Calculated properties

## t-Hf0.5Zr0.5O2:Ba (P42/nmc) with 6.25% Ba on the cation sublattice and 3.12% charge-compensating V_O on the O sublattice, Hf15Zr15Ba2O62 SQS supercell, one configuration, matched to the polar phase's (111) plane at -2% biaxial strain, own lowest-energy orientation
r²SCAN+rVV10 results
remark: the tetragonal cell is distorted, and is tetragonal only on average
density ρ: 8.119 g/cm3
effective polar phonon frequency ω_eff: 281 cm-1

## solid Al(C4H10NO)(tBu)2 (C4H10NO has SMILES CNCCC[O-]), molecular crystal, space group Pbcn, 8 formula units per primitive cell, hypothetical packing copied from the Ga analogue
rev-vdW-DF2 results
density ρ: 1.058 g/cm3
lattice constant along the shortest cell axis: 9.928 angstrom
lattice constant along the cell axis of intermediate length: 15.328 angstrom
longest lattice parameter: 18.931 angstrom

## monoclinic (P21/c) ZrO2 with Ti on 12.5% of the cation sites, clamped to the polar phase's (001) plane at -2% biaxial strain, in its own lowest orientation, one quasi-random Zr28Ti4O64 cell
r²SCAN+rVV10 results
density ρ: 5.861 g/cm3
effective polar phonon frequency ω_eff: 353 cm-1

## tetragonal P42/nmc ZrO2 with Ce substituting 6.25% of the cations, Zr30Ce2O64 SQS supercell, one configuration, matched to the polar phase's (111) plane at -2% biaxial strain, own lowest-energy orientation
r²SCAN+rVV10 results
density ρ: 6.213 g/cm3
effective polar phonon frequency ω_eff: 217 cm-1

## WSi2 (space group I4/mmm), randomly placed Si atoms on W sites, 12.2 per 100 lattice sites, or 37% of the W sites
DFT-PBEsol results
remark: the lattice partly rebuilt itself on relaxing
density ρ: 7.25 g/cm3
(V − V_perfect)/V_perfect at equal number of lattice sites (uncertainty ≥ 0.5 pp): 4.7 %

## hafnium nitride (space group Fm-3m), aluminum atoms randomly occupying hafnium lattice sites, 12.0 defects per 100 lattice sites, i.e. 24% of the Hf sublattice
DFT-PBEsol results
density ρ: 12.1 g/cm3
(V − V_perfect)/V_perfect at equal number of lattice sites (uncertainty ≥ 0.5 pp): -5.2 %

## wurtzite AlN with Ca on 8.33% of the cation sites and O on 8.33% of the anion sites, no applied stress, one SQS realization with cell contents Al44Ca4N44O4
r²SCAN+rVV10 results
density ρ: 3.251 g/cm3
effective frequency of polar phonons polarized perpendicular to c: 641 cm-1
effective polar phonon frequency along c: 567 cm-1

## solid Ru3(CO)10(NO)2, molecular crystal, space group P21/c, 4 formula units per primitive cell
rev-vdW-DF2 results
remark: the crystal wasn't fully relaxed
density ρ: 2.515 g/cm3
unique-axis lattice constant: 25.975 angstrom

## polar orthorhombic (Pca21) Hf0.5Zr0.5O2 with Ga on 6.25% of the cation sites and compensating vacancies on 1.56% of the O sites, (111) film at 0% biaxial strain, one quasi-random Hf15Zr15Ga2O63 cell
r²SCAN+rVV10 results
density ρ: 8.088 g/cm3
effective polar phonon frequency ω_eff: 292 cm-1

## wurtzite Al0.67Sc0.33N with Ca on 8.33% of the cation sites and O on 8.33% of the anion sites, no applied stress, one SQS realization with cell contents Al28Sc16Ca4N44O4
r²SCAN+rVV10 results
density ρ: 3.351 g/cm3
effective frequency of polar phonons polarized perpendicular to c: 578 cm-1
effective polar phonon frequency along c: 467 cm-1

## vacancy-compensated Mg-doped Hf0.5Zr0.5O2 (monoclinic, P21/c) with 6.25% Mg on cation sites and 3.12% vacancies on O sites, Hf15Zr15Mg2O62 SQS supercell, one configuration, matched to the polar phase's (111) plane at +2% biaxial strain, own lowest-energy orientation
r²SCAN+rVV10 results
density ρ: 7.864 g/cm3
effective polar phonon frequency ω_eff: 333 cm-1

## tetragonal (P42/nmc) ZrO2 with Sc on 6.25% of the cation sites and compensating vacancies on 1.56% of the O sites, clamped to the polar phase's (001) plane at -2% biaxial strain, in its own lowest orientation, one quasi-random Zr30Sc2O63 cell
r²SCAN+rVV10 results
density ρ: 6.089 g/cm3
effective polar phonon frequency ω_eff: 249 cm-1